PBEsol gives a Cr dopant on a Mo site in cubic perovskite BaMoO$_3$ (space group No. 221) (site fraction 1/8) a DOS near E$_F$ (about ±0.4 eV) of 0.358 states/eV per atom, a near-E$_F$ spin polarization of 4.48 % and a maximum local spin moment of 2.239 μB.
r2SCAN+SOC gives a Sc dopant on a vanadium site in C15 TaV$_2$ (space group No. 227) (site fraction 1/16) a DOS near E$_F$ (about ±0.4 eV) of 1.250 states/eV per atom.
r2SCAN gives a Ni dopant on a Pt site in tetragonal Ta$_5$VPt$_2$ intermetallic (space group No. 115) (site fraction 1/8) a DOS near E$_F$ (about ±0.4 eV) of 0.840 states/eV per atom, a near-E$_F$ spin polarization of 13.38 %, a M$_{tot}$ per cell of 4.662 μB and a maximum local spin moment of 1.179 μB.
r2SCAN gives a neutral vacant La site in tetragonal La$_2$Ir$_3$NiP$_4$ (lanthanum iridium nickel phosphide) (space group No. 115) (cell size N$_{atoms}$ = 40) a DOS near E$_F$ (about ±0.4 eV) of 0.496 states/eV per atom.
HSE06 predicts that In substituting for Pd in Pd2B (space group Pnnm) (1 in 16) has a DOS near E$_F$ (about ±0.4 eV) of 0.188 states/eV per atom.
r2SCAN predicts that a neutral Nb-on-W antisite defect in tetragonal Nb$_4$WMo$_5$ intermetallic (space group No. 123) (cell size N$_{atoms}$ = 40) has a DOS near E$_F$ (about ±0.4 eV) of 0.599 states/eV per atom.
optB88-vdW gives a Sr dopant on a La site in tetragonal LaZnAl$_2$Si (lanthanum zinc aluminum silicide) (space group No. 107) (site fraction 1/9) a DOS near E$_F$ (about ±0.4 eV) of 0.439 states/eV per atom.
r2SCAN+SOC gives Y2PtN2 (space group I4/mmm) a DOS near E$_F$ (about ±0.4 eV) of 0.127 states/eV per atom.
r2SCAN predicts that Ni substituting for Ir in SrRu2IrGa4 (space group R-3m) (1 in 4) has a DOS near E$_F$ (about ±0.4 eV) of 0.482 states/eV per atom.
HSE06 gives Sc4NS (space group C2/m) a DOS near E$_F$ (about ±0.4 eV) of 0.443 states/eV per atom.
r2SCAN predicts that an Os dopant on a Fe site in rhombohedral Sc$_3$Fe$_2$Co$_7$ intermetallic (space group No. 166) (site fraction 1/6) has a DOS near E$_F$ (about ±0.4 eV) of 0.799 states/eV per atom, a near-E$_F$ spin polarization of -54.42 %, a M$_{tot}$ per cell of 39.34 μB and a maximum local spin moment of 2.713 μB.
r2SCAN+SOC gives a Hf dopant on a Ti site (14-fold site) in tetragonal Ti$_3$Ru intermetallic (space group No. 123) (site fraction 1/24) a DOS near E$_F$ (about ±0.4 eV) of 1.088 states/eV per atom.
PBEsol gives a Cd dopant on a Ga site in rhombohedral Ba$_2$PtPdGa$_6$ intermetallic (space group No. 166) (site fraction 1/18) a DOS near E$_F$ (about ±0.4 eV) of 0.321 states/eV per atom.
r2SCAN+SOC gives Pb substituting for Zr in Zr2GaN (space group P63/mmc) (1 in 16) a DOS near E$_F$ (about ±0.4 eV) of 0.381 states/eV per atom.
PBEsol gives a neutral Sn vacancy (site 2 of 3) in La2Pd3InSn4 (space group P-4m2) (30-atom cell) a DOS near E$_F$ (about ±0.4 eV) of 0.457 states/eV per atom.
r2SCAN gives trigonal IrAgCu$_2$Al$_4$ intermetallic (space group No. 156) a DOS near E$_F$ (about ±0.4 eV) of 0.225 states/eV per atom.
PBEsol gives a neutral Cu-on-U antisite defect in cubic UCu$_5$ intermetallic (space group No. 216) (cell size N$_{atoms}$ = 24) (remark: doubtful) a DOS near E$_F$ (about ±0.4 eV) of 1.199 states/eV per atom and a maximum local spin moment of 1.518 μB.
r2SCAN gives tetragonal NbAu$_6$Ni intermetallic (space group No. 123) a DOS near E$_F$ (about ±0.4 eV) of 1.157 states/eV per atom and a maximum local spin moment of 0.000 μB.
r2SCAN predicts that a Li dopant on a Cu site in tetragonal Pd$_2$CuIn intermetallic (space group No. 123) (site fraction 1/8) has a DOS near E$_F$ (about ±0.4 eV) of 0.240 states/eV per atom.
HISS predicts that tetragonal ScRh$_2$CoC (scandium rhodium cobalt carbide) (space group No. 123) has a DOS near E$_F$ (about ±0.4 eV) of 0.139 states/eV per atom.
HSE06 gives a Li dopant on a Ti site in C54 titanium disilicide (space group No. 70) (x_Li = 25%) a DOS near E$_F$ (about ±0.4 eV) of 0.281 states/eV per atom.
PBEsol predicts that a neutral In interstitial in trigonal In$_3$PSb$_2$ (space group No. 164) (cell size N$_{atoms}$ = 24) has a DOS near E$_F$ (about ±0.4 eV) of 0.407 states/eV per atom.
LDA predicts that a Cd dopant on an In site in cubic AuCu$_4$In intermetallic (space group No. 216) (site fraction 1/4) has a DOS near E$_F$ (about ±0.4 eV) of 0.327 states/eV per atom.
rev-vdW-DF2 predicts that tetragonal Nb$_2$WSi$_2$ (niobium tungsten silicide) (space group No. 127) has a DOS near E$_F$ (about ±0.4 eV) of 0.581 states/eV per atom.
r2SCAN gives BaMgAuSiGe (space group C2221) a DOS near E$_F$ (about ±0.4 eV) of 0.272 states/eV per atom and a ΔH$_{mix}$ relative to BaMgAuSi$_2$ (I-4m2) and BaMgAuGe$_2$ (I-4m2) of -4.356 meV per atom.
r2SCAN+SOC gives tetragonal Y$_2$IrIn intermetallic (space group No. 123) a DOS near E$_F$ (about ±0.4 eV) of 0.536 states/eV per atom.
r2SCAN+D3(BJ)-ATM gives a Ta dopant on an Au site in cubic Au$_3$Cu intermetallic (space group No. 221) (site fraction 1/24) a DOS near E$_F$ (about ±0.4 eV) of 0.369 states/eV per atom.
r2SCAN predicts that a Ca dopant on an Y site (next to 4 Au and 4 Ga) in tetragonal Y$_3$Au$_2$Ga intermetallic (space group No. 123) (site fraction 1/12) has a DOS near E$_F$ (about ±0.4 eV) of 0.536 states/eV per atom.
vdW-DF-C09 gives TiCoNi6 (space group P4/mmm) a DOS near E$_F$ (about ±0.4 eV) of 1.152 states/eV per atom, a near-E$_F$ spin polarization of -54.55 % and a maximum local spin moment of 1.723 μB.
vdW-DF-C09 predicts that an Au dopant on a Zn site in rhombohedral SrMg$_2$Zn$_2$Ge$_2$ (strontium magnesium zinc germanide) (space group No. 166) (site fraction 1/8) (remark: doubtful) has a DOS near E$_F$ (about ±0.4 eV) of 0.242 states/eV per atom.
r2SCAN predicts that a Bi dopant on a Po site in cubic YPo (space group No. 225) (x_Bi = 6.25%) has a DOS near E$_F$ (about ±0.4 eV) of 0.653 states/eV per atom.
SCAN+rVV10 predicts that a Mn dopant on an Ir site in NiAs-type IrSn (x_Mn = 16.7%) has a DOS near E$_F$ (about ±0.4 eV) of 0.473 states/eV per atom, a near-E$_F$ spin polarization of -16.12 %, a M$_{tot}$ per cell of 3.956 μB and a maximum local spin moment of 3.867 μB.